Formula  Case  Method  Remark  Static permittivity perpendicular to c (at fixed strain)  Static permittivity along c (at fixed strain)
wurtzite AlN with Sc on 16.7% of the cation sites, with the dopants confined to every second basal plane  stress-free, Al40Sc8N48 cell  DFT (PBEsol)  -  9.22  11.23
wurtzite-type GaN with yttrium substituted on 41.7% of the cation sites  fully relaxed, single Ga₂₈Y₂₀N₄₈ SQS  DFT (PBEsol)  not checked against measurements  12.70  16.04
wurtzite AlN co-doped with Mg (16.7% of cation sites) and Zr (16.7% of cation sites)  (0001) film, biaxial strain ε = 0%, one quasi-random cation arrangement in an Al₃₂Mg₈Zr₈N₄₈ cell  DFT (PBEsol)  not checked against measurements  10.05  13.75
wurtzite AlN with Gd on 16.7% of the cation sites  (0001) film at 0% biaxial strain, one quasi-random Al40Gd8N48 cell  DFT (r2SCAN)  not checked against measurements  9.43  11.47
wurtzite-type AlN with indium substituted on 33.3% of the cation sites  (0001) film, biaxial strain ε = +1%, one quasi-random cation arrangement in an Al₃₂In₁₆N₄₈ cell  r2SCAN+rVV10  not checked against measurements  9.31  10.66
wurtzite AlN  (0001) film at -1% biaxial strain  DFT (r2SCAN)  not checked against measurements  7.61  9.00
wurtzite Al₀.₇₅Sc₀.₂₅N with Be on 4.17% of the cation sites and O on 4.17% of the anion sites  fully relaxed, single Al₃₄Sc₁₂Be₂N₄₆O₂ SQS  hybrid DFT (HSE06)  -  8.79  11.97
wurtzite ZnO co-doped with Li (16.7% of cation sites) and In (16.7% of cation sites)  fully relaxed, single Zn₃₂Li₈In₈O₄₈ SQS  r2SCAN+rVV10  not checked against measurements  9.88  12.80
wurtzite-type ZnO with beryllium substituted on 25% of the cation sites  (0001) film, biaxial strain ε = -1%, one quasi-random cation arrangement in a Zn₃₆Be₁₂O₄₈ cell  r2SCAN+rVV10  not checked against measurements  8.32  9.64
wurtzite-type GaN with lutetium substituted on 50% of the cation sites  fully relaxed, single Ga₂₄Lu₂₄N₄₈ SQS  hybrid DFT (HSE06)  not checked against measurements  10.73  14.17
wurtzite-type GaN with scandium on 33.3% of the cation sites, filling adjoining basal planes sequentially  unstrained Ga₃₂Sc₁₆N₄₈ supercell  DFT-LDA  not checked against measurements  11.20  12.25
wurtzite AlN co-doped with Sr (8.33% of cation sites) and Si (8.33% of cation sites)  fully relaxed, single Al₄₀Sr₄Si₄N₄₈ SQS  r2SCAN+rVV10  -  8.74  10.84
wurtzite-type AlN with boron substituted on 8.33% of the cation sites  (0001) film, biaxial strain ε = +3%, one quasi-random cation arrangement in an Al₄₄B₄N₄₈ cell  DFT (r2SCAN)  not checked against measurements  9.13  10.15
wurtzite-type AlN with erbium substituted on 33.3% of the cation sites  fully relaxed, single Al₃₂Er₁₆N₄₈ SQS  hybrid DFT (HSE06)  -  9.66  12.89
wurtzite AlN co-doped with Ca (4.17% of cation sites) and V (2.08% of cation sites)  fully relaxed, single Al₄₅Ca₂VN₄₈ SQS  DFT (r2SCAN)  -  8.39  10.02
wurtzite Al0.75Sc0.25N with O on 6.25% of the anion sites and compensating vacancies on 2.08% of the cation sites  (0001) film at -3% biaxial strain, one quasi-random Al35Sc12N45O3 cell  DFT-LDA  not checked against measurements  8.96  10.99